Calculated properties

formula & space group & case & functional & remark & result \\
\hline
NiWO4 & P21/c & (010) surface, 4.7 Å film & hybrid DFT (HSE06) & - & ionization energy 9.08 eV \\
MnNi$_6$In & #123 & - & DFT (PBEsol) & - & magnetic moment per atom 0.61 μ_B/atom \\
RuIr3 & P63/mmc & Pd substituting for Ir, 1 in 18 & DFT (PBEsol) & - & electronic density of states near the Fermi level (within about 0.4 eV) 1.103 states/eV per atom \\
AgTaSe$_3$ & #63 & - & PET-OMAD-S (machine-learned potential) & - & formation energy -0.53 eV atom⁻¹ \\
Mg2ZnS2Se & Cmc21 & (100) surface, 11.9 Å film & HISS & doubtful: it includes the strain energy of another functional's geometry & specific surface energy 0.61 J m-2 \\
NbSiSb & #129 & - & DFT (PBEsol) & - & formation energy -0.52 eV atom⁻¹ \\
NiI$_3$ & #148 & 2D form, 2L & rVV10 & - & spin polarization P close to the Fermi level 92.19 %; maximum local spin moment 0.882 μB \\
Pd$_2$AgCu$_3$ & - & (101)-oriented slab, ~8 Å slab cut parallel to {310} of the cubic parent structure, with Ni occupying the outermost Cu sites & hybrid DFT (HSE06) & - & calculated bandgap 0.00 eV \\